First-principles data

| Compound | Space group | System | Theory | Remark | Result |
|---|---|---|---|---|---|
| aqueous Sc-O scission with H3PO4 as the etching species (Sc(OH)2(H2O)-OSc(OH)2(H2O) cluster for Sc2O3) | - | 3 extra explicit H2O, [etchant] = 1 M, incoming ligand coordinates to the metal first | ωB97M-V/SMD//B3LYP-D4 | this method missed its lab check; the change with temperature is unreliable; the metal has fewer neighbors than in many solids, so may react far more easily than its film; the metal may hold too few waters; ωB97M-V's barriers on metals are below measured ones; forms with a further bridge, which can be much lower, were left out | activation free energy at 80 °C (largest rise from the reactants or any earlier minimum, on or off the pathway) 47.4 kJ/mol; base-10 logarithm of the per-bond Eyring rate in s⁻¹ at 80 °C and an etchant concentration of 1 mol L⁻¹ 5.9; activation free energy at 160 °C (largest rise from the reactants or any earlier minimum, on or off the pathway) 47.8 kJ/mol; base-10 logarithm of the per-bond Eyring rate in s⁻¹ at 160 °C and an etchant concentration of 1 mol L⁻¹ 7.2 |
| As on Ga's site in free-standing monolayer GaSe | - | - | r²SCAN+rVV10 + SOC | such values missed their lab check | acceptor ionization energy (0/−) 2.03 eV; E_c − ε(0/−) 0.54 eV; (0/-1) transition level referenced to vacuum -4.03 eV |
| ordered Ga0.75Al0.25P | P-43m | copper substitutional on gallium, chemically ordered alloy | HSE06 hybrid DFT | - | minimum Cu–P interatomic distance in charge state 0 2.28 angstrom; distance of the Cu atom from the lattice site, charge 0 0.10 angstrom; minimum Cu–P interatomic distance in charge state -2 2.29 angstrom; distance of the Cu atom from the lattice site, charge -2 0.00 angstrom |
| amorphous oxide with a metal composition of In:Ga:Zn = 3:2:1 | - | O atom (bonded to 2 In and 2 Ga; to 2 In and 1 Ga without the defect; 2.86 Å from the defect) at an O vacancy holding one H (charge -1; as H on metal; the missing O was bonded to 2 In, 1 Ga and 1 Zn; nearest metals Zn at 1.8 Å, Ga at 2.0 Å, In at 2.2 Å, In at 2.6 Å and In at 3.3 Å) | r2SCAN meta-GGA | such values missed their lab check; a learned potential made the glass; it may ionize in a larger cell; metals trap two of the electrons, and in HSE06 such forms are almost never as stable as charge +1; includes a lasting rearrangement of the glass | electric quadrupole coupling constant C_Q of the O-17 nucleus 3.05 MHz; η (EFG) 0.77 |
| amorphous GeSe2 | - | reaction Se-Se + HBr → Se-Br + H-Se of one molecule with one Se-Se bond, mean over 3 typical bonds | PBE0-D3(BJ) on r²SCAN+rVV10 geometries | the same calculation in r2SCAN+rVV10 missed its lab check on reaction energies; a learned potential made the glass; many such bonds gave no path; at some sites the attacked bond doesn't fully break; at some sites it includes a lasting rearrangement of the glass | energy change on reaction, starting from the free gas and the gas-free glass (negative when favoured) 0.24 eV |
| amorphous oxide with a metal composition of In:Ga:Zn = 10:1:1 | - | O atom (bonded to 3 In and 1 Zn; 3.23 Å from the defect) at an O vacancy holding one H (charge -1; as H on metal; the missing O was bonded to 4 In; nearest metals In at 2.0 Å, In at 2.5 Å, In at 2.5 Å, Ga at 2.7 Å and In at 3.2 Å) | HSE06 on r²SCAN geometries | such values missed their lab check; a learned potential made the glass; it may ionize in a larger cell; metals trap two of the electrons, and in HSE06 such forms are almost never as stable as charge +1; includes a lasting rearrangement of the glass | electric quadrupole coupling constant C_Q of the O-17 nucleus 3.40 MHz |
| rhombohedral bismuth(III) telluride | R-3m | tungsten substitutional on bismuth | r²SCAN+rVV10 with HSE06 band edges | this method missed its lab check | lowest stable charge state 0.00 e |
| Rh(CH2CHCH2)(CO)2 adsorbed on Si-terminated RhSi(011) (MnP type, axes b < a < c) carrying 12.6 preadsorbed Si per nm² | - | supercell area of 1.58 nm² | rev-vdW-DF2 | an adsorbed state may be short-lived; the search may have missed a lower arrangement of the layer | shortest Rh-Si distance (adsorbate Rh, surface Si) 2.40 angstrom; shortest C-Si distance (adsorbate C, surface Si) 1.92 angstrom; maximum Rh-C bond length within the adsorbate 2.31 angstrom; longest C-C bond length in the adsorbate 1.52 angstrom; intra-adsorbate C–O bond length 1.16 angstrom |
| amorphous oxide with a metal composition of In:Ga:Zn = 3:1:2 | - | nearest metal to an H on metal at an O vacancy holding one H (charge -1; with two electrons trapped on metals) | HSE06 ΔSCF on r²SCAN geometries | not checked against measurements; a learned potential made the glass; without the cell's charged background, about 0.2 eV higher per unit of positive charge; most sites may ionize in a larger cell; some sites aren't minima in HSE06; some sites include a lasting rearrangement of the glass; most sites are probably less stable than at charge +1 | In 3d XPS binding-energy shift from the element's average in the defect-free film (mean over 7 In-occupied sites) -0.06 eV; lowest shift in In 3d core-electron binding energy (ΔCEBE) among 7 indium sites, measured from the indium mean in the defect-free film -0.22 eV; highest In 3d core-level shift among 7 In sites, relative to the mean In 3d binding energy of the defect-free film 0.20 eV; mean In 3d binding-energy shift of the 4 sites coordinated by 4 O and 1 H, referenced to the mean for In in the defect-free film -0.05 eV; mean In 3d binding-energy shift of the 3 sites coordinated by 5 O and 1 H, referenced to the mean for In in the defect-free film -0.07 eV |
| NbSi2 | P6222 | interstitial B, most stable site, B next to 4 Si and 4 Nb | r2SCAN meta-GGA | - | closest B-Si contact 2.02 angstrom; closest B-Nb contact 2.62 angstrom; shortest distance from B to any Si site of the undistorted host lattice 1.71 angstrom |
| (111) surface of TiN with a full NH overlayer where the next nitrogen layer would lie | - | S atom (in F4S, which has no bond to the surface; bonded to 4 F) of reacted SF6 (split into F4S (with no bond to the surface) and 2 × F (on Ti)), at a coverage of 1.08/nm² | r²SCAN ΔSCF on r²SCAN+rVV10 geometries | its lab check passed, but had no case like this; an idealized termination; other products may be lower; a charge-transfer final state, so the main line may lie higher | binding energy of the S 2p3/2 photoemission line (zero at the Fermi level, calibrated using one measured line) 168.45 eV |
| H_i close to the Si(001)–Al2O3 boundary | - | 6.3 Å into the amorphous Al2O3 from interface 1, the upper (001) face of Si against Al2O3, bonded to 1 O at charge +1, bonded to 2 Al at charge -1, Fermi level at the VBM of Si, against H2 molecules | HISS | one site in one model; includes a wider rearrangement of the stack; not converged with the cell's size; not checked against measurements | E_form(q = +1) -1.04 eV |